Simulation summary

NiNb4S8 [P63/mmc] was studied in DFT (r2SCAN), where its modulus of rigidity equals 57.9 GPa, its Young's modulus of elasticity equals 140 GPa, its Poisson's ratio equals 0.21, its D_calc equals 4.91 g cm⁻³, its bulk modulus under hydrostatic loading equals 74.8 GPa and its universal elastic anisotropy index equals 0.58. Within DFT (r2SCAN), In7GaO12 [C2/c] is found to have an elastic stiffness constant C46 of 0.6 GPa. Within DFT (r2SCAN), Cr3B4 [Immm] is found to have an imaginary dielectric function ε_2 (interband only) at 0.5 eV of 64, an imaginary dielectric function ε_2 (interband only) at 0.75 eV of 57, an imaginary dielectric function ε_2 (interband only) at 1 eV of 48, an imaginary dielectric function ε_2 (interband only) at 1.25 eV of 34, an imaginary dielectric function ε_2 (interband only) at 1.5 eV of 28 and an imaginary dielectric function ε_2 (interband only) at 2 eV of 24. NiGaAlO4 [Imma] was studied in r²SCAN+U, where its minimum gallium–oxygen bond distance d_min equals 1.85 Å, its minimum aluminum–oxygen bond distance d_min equals 1.88 Å and its minimum nickel–oxygen bond distance d_min equals 2.02 Å. Within DFT (r2SCAN), YbZn2 [Imma] is found to have an average Bader volume of Yb of 17.4 Å3 and an average Bader volume of Zn of 20.7 Å3. Within r²SCAN+rVV10 shifted to the HSE06 gap, CaSc2I6 [P-1] is found to have a n(0) of 2.54, a high-frequency dielectric constant of 6.47, an optical constant n at 589 nm of 2.47, a long-wavelength birefringence of 0.755, a birefringence value (Δn) at λ = 589 nm of 0.847 and an E_onset (direct absorption, α = 1/μm) of 1.01 eV. Within DFT (r2SCAN), CsSr2Nb3O10 [P4/mmm] is found to have an E_above_hull of 0.0 meV atom⁻¹, a cohesion energy of 6.32 eV per atom and a D_calc of 5.17 g cm⁻³. YSc2S3 [Immm] was studied in DFT (r2SCAN), where its ΔH_f equals -2.14 eV per atom. Within DFT (r2SCAN), BaNd2FeS5 [I4/mcm] is found to have a mean Fe spin moment together with the spin it induces in its surroundings of 4 μ_B. Within DFT (r2SCAN), BaHgO2 [P6322] is found to have an ab-plane hole mass of 3.9 m_0 and a hole effective mass along the c axis of 1.4 m_0. Within DFT (r2SCAN), Cu6Zn5Ga [Cmmm] is found to have an imaginary dielectric function ε_2 (interband only) at 3 eV of 14 and an imaginary dielectric function ε_2 (interband only) at 5 eV of 5.4. KIrH2Cl8 [P-1] was studied in r²SCAN+rVV10, where its cohesive energy with SOC equals 2.80 eV per atom. Within DFT (r2SCAN), Fe6Si [R-3m] is found to have a modulus of rigidity of 61.6 GPa, a Young's modulus of elasticity of 164 GPa, a Poisson's ratio of 0.33, a D_calc of 7.50 g cm⁻³, a bulk modulus under hydrostatic loading of 164 GPa and a universal elastic anisotropy index of 6.0. BaAgCrSe3 [P21/m] was studied in DFT (r2SCAN), where its principal EFG component V_zz at the Ag site equals 2.04 ×10²¹ V/m², its EFG asymmetry parameter η at the Ag site equals 0.68, its principal EFG component V_zz at the Ba site equals -3.25 ×10²¹ V/m², its EFG asymmetry parameter η at the Ba site equals 0.40, its Ba quadrupolar coupling constant C_Q (absolute value) equals 18.5 MHz and its highest zero-field quadrupole resonance frequency of the Ba nuclei equals 9.51 MHz. Within r²SCAN with spin–orbit coupling, C10H9NO4 [P-1] is found to have a spin-splitting energy ΔE (VB) of 0.00 meV, an α (VB spin splitting) of 0.00 eV Å, a CB spin splitting of 0.00 meV and a k-linear conduction-band spin-splitting coefficient of 0.00 eV Å. Within DFT (r2SCAN), SrHg2In2 [I4/mmm] is found to have a ħω_p (intraband, unscreened) of 5.83 eV, a smallest principal Drude plasma energy ħω_p of 5.20 eV, a lowest plasmon energy ħω_pl of 9.42 eV, a plasmonic figure of merit −ε′/ε″ at 633 nm of 0.31, a solar absorptance of an opaque sample of 35 % and a luminous transmittance T_lum for a 10 nm thin film of 22 %. KHfCl14 [P1] was studied in r²SCAN+rVV10, where its volume per atom equals 29.6 Å^3/atom. Within DFT (r2SCAN), Mg4Pd [I41/a] is found to have an imaginary dielectric function ε_2 (interband only) at 0.5 eV of 201, an imaginary dielectric function ε_2 (interband only) at 0.75 eV of 91, an imaginary dielectric function ε_2 (interband only) at 1 eV of 47, an imaginary dielectric function ε_2 (interband only) at 1.25 eV of 29, an imaginary dielectric function ε_2 (interband only) at 1.5 eV of 21 and an imaginary dielectric function ε_2 (interband only) at 2 eV of 9.0. The 193Ir Mössbauer spectrum of Ba6IrPt2Au [R3] was studied in DFT (r2SCAN), where its Ir IS vs. Ir metal equals 2.92 mm/s. Tl3O(OH) [C2/m] was studied in r²SCAN+rVV10, where its calculated min. direct gap (incl. SOC) equals 1.08 eV. Within DFT (r2SCAN), PtGaSi [P4/nmm] is found to have an ε_1 at 633 nm of -7.2 and an ε″(633 nm) of 8.9. Within hybrid DFT (HSE06), TiIr4Zn2Ge [P4/mmm] is found to have a calculated band gap of 0.00 eV. Within r²SCAN+rVV10 shifted to the HSE06 gap, C8H10O4 [P-1] is found to have a refractive index n for 589 nm light polarised at 20° to the c axis of 1.49, a n(589 nm, E nearly ⊥ ac) of 1.69 and a refractive index at 589 nm in a direction 36° from the a axis of 2.29. Within DFT (r2SCAN), CuMgInF6 [P42nm] is found to have a density of states at the Fermi level of 0.10 per eV per atom.